HSE06@PBE predicts that a neutral F vacancy in AlF3 (Pm-3m) (32-atom cell) (remark: doubtful) has a total spin moment per cell of 1 μB.

PBE+D3(BJ) predicts that Fe substituting for Mo (next to 6 S) in Mo2S3Se (Pmn21) (25% Fe) (remark: doubtful: the moment doesn't fit the electron count, so bands are partly filled on this k-mesh) has a total spin moment per cell of 0.655 μB and a largest single-site spin moment (m_max) of 0.625 μB.

DFT-PBE gives a neutral nitrogen-site vacancy (next to 4 In) in ordered In0.5Al0.5N (P3m1) (supercell size: 32 atoms) (remark: doubtful: the moment doesn't fit the electron count, so bands are partly filled on this k-mesh) a total spin moment per cell of 0.562 μB and a largest single-site spin moment (m_max) of 0.135 μB.

DFT-PBE predicts that a neutral interstitial hydrogen atom in zincblende aluminium nitride (supercell size: 54 atoms) (remark: doubtful) has a total spin moment per cell of 0.333 μB and a largest single-site spin moment (m_max) of 0.001 μB.

DFT-PBE predicts that silicon-site aluminum in 3C-carborundum (F-43m) (sublattice concentration 1/27) (remark: doubtful: the moment doesn't fit the electron count, so bands are partly filled on this k-mesh) has a total spin moment per cell of 0.772 μB and a largest single-site spin moment (m_max) of 0.025 μB.

AM05 gives neutral indium on the phosphorus site (site 3 of 3) in In6NP5 (P2) (supercell size: 24 atoms) (remark: doubtful) a total spin moment per cell of 0.195 μB and a largest single-site spin moment (m_max) of 0.052 μB.

DFT-PBEsol gives gallium-site iron (next to 2 As and 2 Sb) in Ga3As2Sb (Imm2) (with 6.67% iron) (remark: doubtful: the moment doesn't fit the electron count, so bands are partly filled on this k-mesh) a total spin moment per cell of 3.1 μB and a largest single-site spin moment (m_max) of 2.468 μB.

DFT-PBE gives a neutral lithium-site vacancy (next to 6 Li, 3 N and 1 O) in Nb2Li16N8O (R-3) (supercell size: 27 atoms) a total spin moment per cell of 1 μB and a largest single-site spin moment (m_max) of 0.154 μB.

PBE0 gives a neutral antimony-site vacancy in trisodium antimonide (Na3Sb) (Cmcm) (biaxial ε∥ = -1.2% on (11-20), 32 atoms/cell) (remark: doubtful) a total spin moment per cell of 1 μB.

DFT-PBEsol predicts that zinc-site gallium (site 3 of 3) in ordered Mg0.5Zn0.5O (P3m1) (with 16.7% gallium) (remark: doubtful) has a total spin moment per cell of 0.146 μB and a largest single-site spin moment (m_max) of 0.040 μB.

DFT-PBE gives tin-site indium in a sheet of SnAsSe3 (sublattice concentration 1/6) (remark: doubtful) a total spin moment per cell of 0.500 μB and a largest single-site spin moment (m_max) of 0.052 μB.

DFT-PBE predicts that titanium-site vanadium in titanium(IV) oxide (TiO2) (Pnma) (sublattice concentration 1/8) has a total spin moment per cell of 0.999 μB and a largest single-site spin moment (m_max) of 0.855 μB.

revPBE gives a neutral Ba vacancy (site 1 of 3) in Ba3ZrSnO7 (I4mm) (24-atom cell) a total spin moment per cell of 2 μB and a largest single-site spin moment (m_max) of 0.167 μB.

DFT (LDA) predicts that gallium-site lead in ordered In0.5Ga0.5Te (P-6m2) (sublattice concentration 1/8) (remark: doubtful: the moment doesn't fit the electron count, so bands are partly filled on this k-mesh) has a total spin moment per cell of 0.552 μB and a largest single-site spin moment (m_max) of 0.117 μB.

vdW-DF-cx gives Zn substituting for Al (site 2 of 3) in Al3GaO6 (R3) (1 in 12) a total spin moment per cell of 1 μB and a largest single-site spin moment (m_max) of 0.104 μB.

DFT-PBE gives aluminum-site zinc in AlGaO3 (R-3) (with 25% zinc) a total spin moment per cell of 1 μB and a largest single-site spin moment (m_max) of 0.121 μB.

DFT-HSE06 predicts that sulfur-site phosphorus in ordered SnS0.5Se1.5 (P3m1) (sublattice concentration 1/4) has a total spin moment per cell of 1 μB and a largest single-site spin moment (m_max) of 0.215 μB.

DFT-PBEsol predicts that a neutral phosphorus-site vacancy in ordered In0.5Al0.5P (P-4m2) (supercell size: 32 atoms) (remark: doubtful: the moment doesn't fit the electron count, so bands are partly filled on this k-mesh) has a total spin moment per cell of 0.705 μB and a largest single-site spin moment (m_max) of 0.052 μB.

SCAN predicts that a neutral barium-site vacancy in β-Fe2BaS4 (supercell size: 28 atoms) has a total spin moment per cell of 0.003 μB and a largest single-site spin moment (m_max) of 2.940 μB.

DFT-r2SCAN gives vanadium-site antimony in VHfO4 (Pmn21) (sublattice concentration 1/4) a total spin moment per cell of 3.999 μB and a largest single-site spin moment (m_max) of 1.420 μB.

DFT-PBE predicts that a neutral gallium-site vacancy in zincblende gallium monophosphide (F-43m) (supercell size: 32 atoms) (remark: doubtful: the moment doesn't fit the electron count, so bands are partly filled on this k-mesh) has a total spin moment per cell of 1.887 μB and a largest single-site spin moment (m_max) of 0.157 μB.

DFT-PBEsol gives a neutral aluminum-site vacancy (site 2 of 3) in InAl5N6 (P2/m) (supercell size: 24 atoms) (remark: doubtful: the moment doesn't fit the electron count, so bands are partly filled on this k-mesh) a total spin moment per cell of 0.827 μB and a largest single-site spin moment (m_max) of 0.116 μB.

PBE+D3(BJ) predicts that a neutral arsenic-site vacancy in ordered AlP0.5As0.25Sb0.25 (P-42m) (supercell size: 32 atoms) (remark: doubtful) has a total spin moment per cell of 0.000 μB and a largest single-site spin moment (m_max) of 0.000 μB.

DFT-PBEsol predicts that a neutral F vacancy in CrF3 (R-3c) (32-atom cell) has a total spin moment per cell of 25 μB and a largest single-site spin moment (m_max) of 3.163 μB.